Computed values

[r2SCAN ΔSCF on r2SCAN+rVV10 geometries] clean β-Ga2O3(010) surface, surface Ga atom (bonded to 3 O, and to N of the adsorbate; 0.1 Å below the adsorbate-free surface's top heavy atom) beside intact adsorbed pyridine, adsorbate coverage of 0.73 per nm² (remark: its lab check passed, but had no case like this; the surface is metastable, as it has a lower form; its calibration, in a metal, may not carry over): Ga 2p3/2 BE (vs. E_vac of the adsorbate-free surface, one-point calibration to experiment) = 1123.00 eV